DFT-r2SCAN run on Nb3GaN (#63) finished: modulus of elasticity in shear = 101 GPa, Young's modulus (Y) = 263 GPa
r²SCAN+rVV10 run on LiMg2InTe4 (#121) finished: modulus of elasticity in shear = 12 GPa, Young's modulus (Y) = 33 GPa
DFT-r2SCAN run on Dy3Ga4 (#71) finished: modulus of elasticity in shear = 53 GPa, Young's modulus (Y) = 130 GPa
r²SCAN+rVV10 run on scheelite-type KReO4 finished: modulus of elasticity in shear = 16 GPa, Young's modulus (Y) = 40 GPa